Q: What does HSE06 on r2SCAN geometries give for an O atom (bonded to 2 Ga and 1 Zn; 3.98 Å from the defect) at an O vacancy (charge 0; the missing O was bonded to 1 In, 1 Ga and 2 Zn; nearest metals Ga at 1.5 Å, In at 1.9 Å, Zn at 2.4 Å, Zn at 2.5 Å and Zn at 3.6 Å) in low-density amorphous structure of InGaZnO4 at 5.24 grams per cubic centimetre (remark: such values missed their lab check; a learned potential made the glass)?
A: The ¹⁷O NMR quadrupolar coupling parameter C_Q is 4.82 MHz.